formula  space group  theory  result
GaHf4S8  F-43m, No. 216  DFT-r2SCAN  imaginary dielectric function ε2 (interband only) at 0.5 eV 30; imaginary dielectric function ε2 (interband only) at 0.75 eV 18; imaginary dielectric function ε2 (interband only) at 1 eV 6.9; imaginary dielectric function ε2 (interband only) at 1.25 eV 4.5; imaginary dielectric function ε2 (interband only) at 1.5 eV 1.7; imaginary dielectric function ε2 (interband only) at 2 eV 1.4
Mg2InN  P63/mmc  DFT-r2SCAN  imaginary dielectric function ε2 (interband only) at 0.5 eV 121; imaginary dielectric function ε2 (interband only) at 0.75 eV 25; imaginary dielectric function ε2 (interband only) at 1 eV 22; imaginary dielectric function ε2 (interband only) at 1.25 eV 16; imaginary dielectric function ε2 (interband only) at 1.5 eV 7.7; imaginary dielectric function ε2 (interband only) at 2 eV 3.3
Ni4Rh4Cu  I4/mmm, No. 139  DFT-r2SCAN  imaginary dielectric function ε2 (interband only) at 3 eV 15; imaginary dielectric function ε2 (interband only) at 5 eV 5.5
Hf4NbAl3  P4/mmm  DFT-r2SCAN  imaginary dielectric function ε2 (interband only) at 0.5 eV 28; imaginary dielectric function ε2 (interband only) at 0.75 eV 30; imaginary dielectric function ε2 (interband only) at 1 eV 37; imaginary dielectric function ε2 (interband only) at 1.25 eV 38; imaginary dielectric function ε2 (interband only) at 1.5 eV 35; imaginary dielectric function ε2 (interband only) at 2 eV 33
CuTa2Se6  C2/m  r2SCAN+rVV10  imaginary dielectric function ε2 (interband only) at 0.5 eV 27; imaginary dielectric function ε2 (interband only) at 0.75 eV 8.3; imaginary dielectric function ε2 (interband only) at 1 eV 13; imaginary dielectric function ε2 (interband only) at 1.25 eV 7.9; imaginary dielectric function ε2 (interband only) at 1.5 eV 6.0; imaginary dielectric function ε2 (interband only) at 2 eV 12
ZrCu2  Cmcm, No. 63  DFT-r2SCAN  imaginary dielectric function ε2 (interband only) at 3 eV 12; imaginary dielectric function ε2 (interband only) at 5 eV 12
Ti3Mn2Ir  P4/mmm, No. 123  DFT-r2SCAN  imaginary dielectric function ε2 (interband only) at 3 eV 27; imaginary dielectric function ε2 (interband only) at 5 eV 13
Mg9InGa2  P4/mmm, No. 123  DFT-r2SCAN  imaginary dielectric function ε2 (interband only) at 3 eV 7.5; imaginary dielectric function ε2 (interband only) at 5 eV 1.2
Zr2TiRh5  Pbam  DFT-r2SCAN  imaginary dielectric function ε2 (interband only) at 3 eV 22; imaginary dielectric function ε2 (interband only) at 5 eV 15
Ti2VAuN  P4/mmm  DFT-r2SCAN  imaginary dielectric function ε2 (interband only) at 3 eV 13; imaginary dielectric function ε2 (interband only) at 5 eV 7.8
Ti3GaC  P2/m, No. 10  DFT-r2SCAN  imaginary dielectric function ε2 (interband only) at 3 eV 15; imaginary dielectric function ε2 (interband only) at 5 eV 11
Au2SnTe  P2_1/m, No. 11  r2SCAN+rVV10  imaginary dielectric function ε2 (interband only) at 0.5 eV 66; imaginary dielectric function ε2 (interband only) at 0.75 eV 36; imaginary dielectric function ε2 (interband only) at 1 eV 30; imaginary dielectric function ε2 (interband only) at 1.25 eV 28; imaginary dielectric function ε2 (interband only) at 1.5 eV 24; imaginary dielectric function ε2 (interband only) at 2 eV 24
ordered Ba0.5Sr0.5AuP  P-3m1, No. 164  DFT-r2SCAN  imaginary dielectric function ε2 (interband only) at 0.5 eV 14; imaginary dielectric function ε2 (interband only) at 0.75 eV 12; imaginary dielectric function ε2 (interband only) at 1 eV 6.9; imaginary dielectric function ε2 (interband only) at 1.25 eV 5.6; imaginary dielectric function ε2 (interband only) at 1.5 eV 5.6; imaginary dielectric function ε2 (interband only) at 2 eV 11
ordered Ba0.25Sr0.75In  P4/mmm, No. 123  DFT-r2SCAN  imaginary dielectric function ε2 (interband only) at 0.5 eV 48; imaginary dielectric function ε2 (interband only) at 0.75 eV 32; imaginary dielectric function ε2 (interband only) at 1 eV 19; imaginary dielectric function ε2 (interband only) at 1.25 eV 20; imaginary dielectric function ε2 (interband only) at 1.5 eV 17; imaginary dielectric function ε2 (interband only) at 2 eV 12
Sr3Pt4Si2  C2/m, No. 12  DFT-r2SCAN  imaginary dielectric function ε2 (interband only) at 3 eV 8.9; imaginary dielectric function ε2 (interband only) at 5 eV 5.7
Y2ScSe3  Immm, No. 71  DFT-r2SCAN  imaginary dielectric function ε2 (interband only) at 3 eV 1.3; imaginary dielectric function ε2 (interband only) at 5 eV 6.9